DFT results

r2SCAN+rVV10 predicts that As-for-N substitution at the (11-20) 180° domain wall of wurtzite-structure AlN (armchair polarity inversion boundary, 0 charge state, one defect for every 107 Å² of boundary) has a smallest As bond length, most stable domain-wall configuration of 2.23 Å, an AIM charge of As (Bader partitioning) at its optimal site at the domain wall of -2.31 e, a minimum As bond length in the lower-energy domain of 2.23 Å and a Bader atomic charge of As in the domain where it is most stable of -2.31 e.